First-principles data

Within binary-encounter-Bethe (BEB) theory on G0W0 levels//ωB97X-D3(BJ), gaseous OCH3 (name: methoxy radical) (remark: not checked against measurements) is found to have a σ_ion (total, electron impact, 100 eV) of 4.56 Å², a σ_ion (total, electron impact, 200 eV) of 3.81 Å², a σ_ion (total, electron impact, 500 eV) of 2.32 Å² and a σ_ion (total, electron impact, 1000 eV) of 1.43 Å².
an O vacancy with 2 N in place of 2 O beside it near the interface of Al2O3 on Si(001) (0.2 Å into the amorphous Al2O3 from interface 1, the upper (001) face of Si against Al2O3) was studied in TASK (remark: one site in one model; shallow levels aren't counted; includes a wider rearrangement of the stack; its rebonding leaves an atom further out short of a bond), where its preferred charge state for a Fermi level at the Si valence-band edge equals 1 e and its equilibrium defect charge for the Fermi level at EC of Si equals -2 e.
gaseous SnH2(tBu) (name: (tert-butyl)dihydridotin) was studied in G0W0@ωB97X-D3(BJ)//ωB97X-D3(BJ) (remark: not checked against measurements), where its IE of occupied level 13, numbered from the top with degenerate levels merged equals 18.2 eV, its IE of occupied level 14, numbered from the top with degenerate levels merged equals 22.4 eV and its IE of occupied level 15, numbered from the top with degenerate levels merged equals 25.3 eV.
Within HSE06, the complex formed by Hf substituting for Si and a N-site vacancy in beta-Si₃N₄ (space group No. 176) (charge -2, spin 1/2, on the N site with 3 Si at a mean 1.74 Å, about Cs symmetry, nucleus: Si with 4 N at 1.68 to 1.75 Å, 3.03 Å from the atom with the most spin, mean of 2 alike) is found to have a spin density integrated over the atom's Voronoi cell of 0.003 electrons, an atomic s spin population ρs (PAW sphere) of 0.001 electrons and an integrated p spin density inside the atomic PAW sphere of 0.002 electrons.
Within r²SCAN+rVV10, Ba-doped polar orthorhombic Hf₀.₅Zr₀.₅O₂ (Pca2₁) with Ba on 3.12% of cation sites and charge-compensating vacancies on 1.56% of O sites ((001) film at -3% biaxial strain, one quasi-random Zr16Hf15BaO63 cell, uniform polarization reversal with oxygen crossing the cation planes, through Pbcm) is found to have a mean anion displacement relative to the cations of 0.646 Å and a path-averaged effective charge of an anion of -1.95 e.
Within HSE06 ΔSCF on r²SCAN+rVV10 geometries, a surface As atom (bonded to 3 In, and to Mo of the adsorbate; 0.4 Å below the adsorbate-free surface's top heavy atom) beside the adsorbed product of the step MoO2Cl2 → MoO2Cl* + Cl* on pristine InAs(110) (coverage 0.64 per nm²) (remark: its lab check passed, but had no case like this; the product may have lower forms) is found to have an As 3d5/2 CLS relative to the substrate component of 0.63 eV.
Within ωB97M-V/SMD//B3LYP-D4, the first intermediate in the aqueous cleavage of the Si-Si bond of Si(SiH3)2(OH)-SiH3 (a cluster model of silicon) by NH3 (3 further explicit waters, etchant at 1 mol/L, associative path; at this point: adduct) is found to have a WBI(Si–Si_leaving) of 0.83, a charge of the central Si in Knizia's intrinsic atomic orbital scheme of 0.61 e, a leaving Si atom charge (IAO) of 0.20 e and a Wiberg bond index of the newly formed Si–N bond of 0.27.
The complex formed by Mg substituting for In and Si substituting for In in bixbyite In₂O₃ (charge 0, C1 symmetry) was studied in RPBE at r²SCAN's lattice (remark: the structure may be metastable in r2SCAN; further local modes may be missing), where its average Si–O bond length over 4 bonds to the defect Si equals 1.714 Å and its average Mg–O bond length over 3 bonds to the defect Mg equals 2.109 Å.
Within r²SCAN+rVV10//rev-vdW-DF2, the reaction Hf(NH2)Br3* → HfBr3* + NH2* on Hf/N-terminated HfN(100) (remark: the same calculation in rev-vdW-DF2 missed its lab check) is found to have an energy barrier for the surface reaction from the adsorbed initial state of 1.57 eV.
Ni at an interstitial site in ordered ZnSe₀.₂₅S₀.₇₅ (space group No. 215) (an ordered alloy, with the pure elements as reservoirs) was studied in r²SCAN with HSE06 band edges (remark: a lower state may be missing; not checked against measurements), where its formation energy for EF in the middle of the band gap equals 2.01 eV and its energetically most favorable charge state, Fermi level halfway between VBM and CBM equals 1 e.
(2×1)-reconstructed Ge(100) with one H on every dimer atom after H→F exchange of 6.3 per nm² (1.28 nm² cell) was studied in r²SCAN+rVV10, where its mean net atomic charge (Bader) of added F with 1 Ge neighbors equals -0.69 e and its d_F-Ge (avg.), added F bound to 1 Ge equals 1.733 Å.
An O atom (neighbours In at 2.07 Å (which has 5 O), In at 2.21 Å (5 O), In at 2.26 Å (6 O), In at 2.28 Å (6 O); 2.63 Å from the defect) at interstitial H (charge -1; as H on metal; nearest metals In at 1.8 Å, In at 1.9 Å, Zn at 2.9 Å, In at 3.0 Å and In at 3.2 Å) in a-InZnO (In:Zn = 2:1) was studied in r2SCAN (remark: such values missed their lab check; a learned potential made the glass; usually not the lowest form at this charge), where its ¹⁷O C_Q equals 3.47 MHz and its EFG asymmetry parameter η equals 0.58.
The complex formed by As substituting for N and a N-site vacancy in theta-TaN (space group No. 187) (in the lowest form on its migration path) was studied in PBEsol (remark: a rival form or path lies close; a doubtful electronic state; not checked against measurements), where its defect relaxation volume equals 13.4 Å^3.
Within RPBE//rev-vdW-DF2, CH₂OH on the Al/Cu-terminated (101) facet of the θ phase of CuAl₂ (remark: the same calculation in rev-vdW-DF2 missed its lab check) is found to have a formation energy E_f with respect to gaseous CH₄, H₂O and H₂ of 1.72 eV.
Within optB88-vdW//rev-vdW-DF2, SiH3CH3 adsorbed on Si-terminated Mo3Si(110) precovered with 5.9 I per nm² (1.35 nm² cell) (remark: the same calculation in rev-vdW-DF2 missed its lab check on clean surfaces) is found to have a ΔE_ads (negative for stable adsorption) of -0.30 eV.
Within r²SCAN+rVV10, the band of the Ge-H stretch of GeH bonded to Ge and two Si (one mode per cell) at the reacting site before the step Si-H* + Hf(NEtMe)4 → Si-Hf(NEtMe)3* + HNEtMe on hydrogen-terminated Si₀.₅Ge₀.₅(100) (2×1 reconstruction, one hydrogen atom at each end of every dimer) (1.2 nm² cell) (remark: one random arrangement of the alloy) is found to have a mean bond length ⟨r⟩ of the stretching bonds of 1.540 Å and a k∥ (Cartesian, interatomic, along the bond) of 15.1 eV/Å².